Computed values

DFT (PBEsol) run on V4Cr2N3 (C2) finished: K_0 = 299 GPa
DFT (r2SCAN) run on LiZnBiF6 (P3) (remark: without LO-TO splitting) finished: ω_max(Γ) = 447 cm⁻¹
DFT (PBEsol) run on SrW2O6 (C2/m), (001) in-plane biaxial strain of -1.5% (remark: without LO-TO splitting) finished: ω_max(Γ) = 770 cm⁻¹
SevenNet-0 (machine-learned potential) run on ZnHf4InC2 (P-6m2) finished: min. optical phonon freq. at Γ (imag. as negative) = 33.26 cm⁻¹